With SCAN, we obtain for a boron dopant on a carbon site (B_C) (next to 6 Hf) in Hf₃TaC₄ [R-3m] (1/16 substitution) (remark: doubtful: it includes the strain energy of another functional's geometry) a substitution energy of 1.36 eV.
With SevenNet-l3i5+D3(BJ) (machine-learned potential), we obtain for a (11-20)-oriented surface of MgGeN₂ [P3m1] (8.0 Å thick film) a surface energy of 1.46 J/m2.